Simulation summary

We ran MS-PBEl on O_P in AlGa3P2As2 (Cmm2) (1 in 8) and found that its total magnetization of the cell is 0.926 μ_B and its largest atomic spin magnetic moment is 0.198 μ_B.

We ran r²SCAN on Pd_Si in beta-Si3N4 (P6_3/m) (1 in 18) and found that its total magnetization of the cell is 2 μ_B and its largest atomic spin magnetic moment is 0.698 μ_B.

When Ta substituting for Sr in Sr2AlNbO6 (Fm-3m) (1 in 8) is calculated with r²SCAN, the total magnetization of the cell is 1 μ_B and the largest atomic spin magnetic moment is 0.409 μ_B.

We ran PBEsol on Ba_Na in BiNaF6 (R-3) (1 in 4) (remark: doubtful) and found that its total magnetization of the cell is 0.399 μ_B and its largest atomic spin magnetic moment is 0.023 μ_B.

We ran optB88-vdW+U on W_Cr (site 3 of 3) in Cr5Ba5O14 (P-3m1) (1 in 5) (remark: not the ground state) and found that its total magnetization of the cell is 10 μ_B and its largest atomic spin magnetic moment is 2.882 μ_B.

We ran PBEsol on V_O^{0} (site 2 of 4) in NiAgSO4F (P-1) (32-atom cell) and found that its total magnetization of the cell is 0.000 μ_B and its largest atomic spin magnetic moment is 1.595 μ_B.

We ran r²SCAN on Cl_i^{0} in BiCuTlCl6 (C2) (27-atom cell) and found that its total magnetization of the cell is 2 μ_B and its largest atomic spin magnetic moment is 0.575 μ_B.

When Cu_Zn in ZnSnMg2O4 (Pmm2) (1 in 4) is calculated with rVV10, the total magnetization of the cell is 1 μ_B and the largest atomic spin magnetic moment is 0.429 μ_B.

We ran r²SCAN+D3(BJ) on Sb_Te (next to 2 Cd and 2 Zn) in Zn3CdSe2Te2 (Amm2) (1 in 8) and found that its total magnetization of the cell is 0.998 μ_B and its largest atomic spin magnetic moment is 0.244 μ_B.

When Pt substituting for Ag (4-fold site) in Ag2SiS3 (P21/c) (12.5% Pt) is calculated with PBEsol (remark: doubtful), the total magnetization of the cell is 0.499 μ_B.

When Pb substituting for In (5-fold site) in Mg3In2O6 (R3m) (1 in 6) is calculated with PBEsol (remark: doubtful: this method may have relaxed the cell to another structure than the given one), the total magnetization of the cell is 0.125 μ_B and the largest atomic spin magnetic moment is 0.024 μ_B.

When Ti_Ga (site 1 of 2) in Ga2InSb3 (Cc) (1 in 12) is calculated with HSE06+SOC, the total magnetization of the cell is 1.004 μ_B and the largest atomic spin magnetic moment is 0.047 μ_B.

We ran PBEsol on Ag_Mg in Au2MgF8 (P2_1/c) (1 in 4) and found that its total magnetization of the cell is 1 μ_B and its largest atomic spin magnetic moment is 0.468 μ_B.

We ran PBEsol on Lu_La in RuLa2BaO6 (R-3) (1 in 8) and found that its total magnetization of the cell is 8 μ_B and its largest atomic spin magnetic moment is 1.230 μ_B.

When P_O (1-fold site) in SeO2 (P2_12_12_1) (1 in 16) is calculated with BEEF-vdW, the total magnetization of the cell is 1 μ_B and the largest atomic spin magnetic moment is 0.385 μ_B.

We ran HSE06 on Cd_In in VInMgO4 (Imma) (1 in 4) and found that its total magnetization of the cell is 7 μ_B and its largest atomic spin magnetic moment is 1.661 μ_B.

We ran PBEsol on P substituting for S (site 1 of 2) in Cu2Al2S3Te (C2) (1 in 12) (remark: doubtful) and found that its total magnetization of the cell is 0.222 μ_B and its largest atomic spin magnetic moment is 0.043 μ_B.

When a neutral Cu interstitial in RbCrSe2 (R3m) (28-atom cell) is calculated with LDA, the total magnetization of the cell is 22 μ_B and the largest atomic spin magnetic moment is 3.321 μ_B.

When As_Se (site 3 of 3) in Sn2Hf3S7Se3 (P3m1) (1 in 9) is calculated with r²SCAN+rVV10 (remark: doubtful: the moment doesn't fit the electron count, so bands are partly filled on this k-mesh), the total magnetization of the cell is 0.750 μ_B and the largest atomic spin magnetic moment is 0.188 μ_B.

We ran HISS on a neutral Ti vacancy in HfWTi2O8 (C222) (36-atom cell) and found that its total magnetization of the cell is 2 μ_B and its largest atomic spin magnetic moment is 0.712 μ_B.

We ran vdW-DF2 on V_Al^{0} (next to 1 As and 3 Sb) in Al2In2AsSb3 (P3m1) (32-atom cell) (remark: doubtful: the moment doesn't fit the electron count, so bands are partly filled on this k-mesh) and found that its total magnetization of the cell is 0.527 μ_B and its largest atomic spin magnetic moment is 0.041 μ_B.

When Se_Bi in rhombohedral AlBiO3 (1 in 8) is calculated with r²SCAN, the total magnetization of the cell is 0.999 μ_B and the largest atomic spin magnetic moment is 0.425 μ_B.

We ran mTASK on Ca_Zr in ZrO2 (Pca2_1) (1 in 8) and found that its total magnetization of the cell is 2 μ_B and its largest atomic spin magnetic moment is 0.557 μ_B.

When V_Lu^{0} in LuF3 (Pm-3m) (32-atom cell) is calculated with PBEsol, the total magnetization of the cell is 3 μ_B and the largest atomic spin magnetic moment is 0.445 μ_B.

When S_Sb^{0} in SbSBr (Pnma) (24-atom cell) is calculated with r²SCAN+D3(BJ), the total magnetization of the cell is 1 μ_B and the largest atomic spin magnetic moment is 0.262 μ_B.

When Sb substituting for Mg in MgAl2O4 (Cmcm) (1 in 10) is calculated with r²SCAN, the total magnetization of the cell is 1 μ_B and the largest atomic spin magnetic moment is 0.205 μ_B.

We ran LDA on Bi_Mo (site 1 of 2) in MoWS3Se (Imm2) (1 in 4) (remark: doubtful) and found that its total magnetization of the cell is 0.084 μ_B and its largest atomic spin magnetic moment is 0.021 μ_B.

We ran LDA+U on Y_Ba in HfTi2BaO6 (Pmn2_1) (1 in 4) and found that its total magnetization of the cell is 9 μ_B and its largest atomic spin magnetic moment is 0.997 μ_B.

We ran PBEsol on Sn_Sb (site 3 of 5) in Ga4In2AsSb5 (P3m1) (1 in 15) (remark: doubtful: the moment doesn't fit the electron count, so bands are partly filled on this k-mesh) and found that its total magnetization of the cell is 0.696 μ_B and its largest atomic spin magnetic moment is 0.067 μ_B.

We ran SCAN+rVV10 on Al_Ge in ZrBaGeO5 (C2/c) (1 in 4) and found that its total magnetization of the cell is 1 μ_B and its largest atomic spin magnetic moment is 0.579 μ_B.

When P_O (next to 1 Ga and 2 Ge) in α-Ga4GeO8 (1 in 24) is calculated with PBEsol, the total magnetization of the cell is 1 μ_B and the largest atomic spin magnetic moment is 0.407 μ_B.

We ran PBEsol on Be_Ni in Ni2GeO4 (Fd-3m) (1 in 8) and found that its total magnetization of the cell is 14 μ_B and its largest atomic spin magnetic moment is 1.558 μ_B.